We ran PBEsol on Ge5Si3 in P3m1 and found that its calculated largest Eg near the Fermi energy is 0.338 eV and its calculated E_LUMO − E_HOMO is 0.338 eV.
We ran PBEsol on the (11-20) surface of CdHgTe2 in P3m1 (4.6 Å film) and found that its ionization energy is 5.37 eV.